- clean Si(111)-2×2 with adatoms, band of the antisymmetric deformation of SnH3 bonded to Si (2 modes per cell) at the reacting site after the step SnH4(g) → SnH3* + H* (at an adatom and the nearest rest atom (bare Si and bare Si)), cell covering 1.5 square nanometres: r2SCAN+rVV10 (remark: not checked against measurements; this method's intensities are noisy on Si and Ge, and weak ones by twofold or more; the product may have lower forms) IR intensity per cell with the field normal to the surface 0.1 km/mol